DFT results

r2SCAN meta-GGA gives Y2CuP2O (C2/m) a n(O 2p) per atom summed over filled states of 4.9 and a centre of gravity of the occupied O 2p states with respect to the top of the valence band of -4.97 eV.
r2SCAN meta-GGA predicts that Ba2Ag3InGa4 (P-4m2) has a n(Ba 5p) per atom summed over filled states of 6.0, an occupied Ba 5p band center relative to the Fermi level of -13.51 eV, a n(Ag 4d) per atom summed over filled states of 9.7, an occupied Ag 4d band center relative to the Fermi level of -5.05 eV, a n(In 5s) per atom summed over filled states of 1.1 and an occupied In 5s band center relative to the Fermi level of -5.77 eV.
r2SCAN meta-GGA gives Mg3Pd2Ga4 (C2/m) a n(Pd 4d) per atom summed over filled states of 9.4, an occupied Pd 4d band center relative to the Fermi level of -3.83 eV, a n(Ga 4s) per atom summed over filled states of 1.3, an occupied Ga 4s band center relative to the Fermi level of -6.71 eV, a n(Ga 4p) per atom summed over filled states of 2.6 and an occupied Ga 4p band center relative to the Fermi level of -3.40 eV.
r2SCAN meta-GGA gives Y3InN2 (P63/mmc) a n(N 2p) per atom summed over filled states of 4.1 and an occupied N 2p band center relative to the Fermi level of -3.54 eV.
r2SCAN meta-GGA gives NaSb(CO3)(SO4) (P2_1) a n(S 3p) per atom summed over filled states of 1.2, a centre of gravity of the occupied S 3p states with respect to the top of the valence band of -6.66 eV, a n(O 2p) per atom summed over filled states of 4.8 and a centre of gravity of the occupied O 2p states with respect to the top of the valence band of -3.27 eV.
r2SCAN meta-GGA gives YMg3Cu (I4mm) a n(Y 4d) per atom summed over filled states of 2.4, an occupied Y 4d band center relative to the Fermi level of -1.49 eV, a n(Cu 3d) per atom summed over filled states of 9.8 and an occupied Cu 3d band center relative to the Fermi level of -3.17 eV.
r2SCAN meta-GGA predicts that Ca2Ru2CAs2 (C2/m) has a n(Ru 4d) per atom summed over filled states of 7.4, an occupied Ru 4d band center relative to the Fermi level of -3.31 eV, a n(C 2p) per atom summed over filled states of 3.2, an occupied C 2p band center relative to the Fermi level of -4.48 eV, a n(As 4s) per atom summed over filled states of 1.7 and an occupied As 4s band center relative to the Fermi level of -11.82 eV.
r2SCAN meta-GGA gives CsSbF6 (R-3m) a n(Cs 5p) per atom summed over filled states of 6.0, a centre of gravity of the occupied Cs 5p states with respect to the top of the valence band of -3.13 eV, a n(Sb 5s) per atom summed over filled states of 0.6, a centre of gravity of the occupied Sb 5s states with respect to the top of the valence band of -6.52 eV, a n(Sb 5p) per atom summed over filled states of 0.8 and a centre of gravity of the occupied Sb 5p states with respect to the top of the valence band of -3.33 eV.
r2SCAN+rVV10 predicts that CsAmCdPo3 (Cmcm) has a n(Cs 5p) per atom summed over filled states of 6.0, an occupied Cs 5p band center relative to the Fermi level of -8.86 eV, a n(Am 6d) per atom summed over filled states of 2.0, an occupied Am 6d band center relative to the Fermi level of -3.31 eV, a n(Am 5f) per atom summed over filled states of 6.6 and an occupied Am 5f band center relative to the Fermi level of -0.66 eV.
r2SCAN meta-GGA gives P2Te2O9 (Cc) a n(P 3p) per atom summed over filled states of 1.0, a centre of gravity of the occupied P 3p states with respect to the top of the valence band of -5.44 eV, a n(Te 5s) per atom summed over filled states of 1.6, a centre of gravity of the occupied Te 5s states with respect to the top of the valence band of -8.22 eV, a n(Te 5p) per atom summed over filled states of 1.8 and a centre of gravity of the occupied Te 5p states with respect to the top of the valence band of -5.36 eV.
r2SCAN+U+rVV10 predicts that MnFeBr4 (C2/m) has a n(Mn 3d) per atom summed over filled states of 5.2, a centre of gravity of the occupied Mn 3d states with respect to the top of the valence band of -3.34 eV, a n(Fe 3d) per atom summed over filled states of 6.2, a centre of gravity of the occupied Fe 3d states with respect to the top of the valence band of -3.77 eV, a n(Br 4p) per atom summed over filled states of 5.6 and a centre of gravity of the occupied Br 4p states with respect to the top of the valence band of -2.36 eV.
r2SCAN meta-GGA gives Co3Ga (Pmmn) a n(Co 3d) per atom summed over filled states of 7.8, an occupied Co 3d band center relative to the Fermi level of -2.72 eV, a n(Ga 4s) per atom summed over filled states of 1.3, an occupied Ga 4s band center relative to the Fermi level of -7.99 eV, a n(Ga 4p) per atom summed over filled states of 2.8 and an occupied Ga 4p band center relative to the Fermi level of -4.29 eV.